DFT results

wurtzite ZnO in P6_3mc, +1.6% biaxial strain in the (10-10) plane, other dimensions held
functional: Tersoff (force field)
energy relative to the unstrained cell: 5.987 meV/atom
mean in-plane stress, positive in tension: 4.886 GPa

Al3PAs2 in I-4m2, +0.8% biaxial strain in the (110) plane
functional: LDA
energy relative to the unstrained cell: 0.990 meV/atom
mean in-plane stress, positive in tension: 0.919 GPa

O3 Sr1 Zn2 in Immm, -3% biaxial strain in the (001) plane
functional: r2SCAN
energy relative to the unstrained cell: 15.27 meV/atom
mean in-plane stress, positive in tension: -6.547 GPa

As1 B1 Ga1 N1 in P-6m2, +0.5% biaxial strain in the (0001) plane
functional: LDA
energy relative to the unstrained cell: 1.279 meV/atom
mean in-plane stress, positive in tension: 2.618 GPa